1. monoclinic ZrO2 [P21/c], Be on Zr's site, charge -1, spin 1/2, about C1 symmetry, nucleus: Zr with 7 O at 2.04 to 2.27 Å, 2.27 Å from the atom with the most spin: PBEsol on HSE06 geometries (remark: this charge is never the stable one; the isotropic part lacks core polarization) Zr-91 spin-dipolar hyperfine constant A_dip (A∥ = A_iso + 2A_dip) 0.36 MHz